First-principles data

r2SCAN meta-GGA run on wolframite-type InVO4 [P2/c], (001) surface, ending in O over O and InV, from the bulk band edges finished: electron affinity = 5.0 eV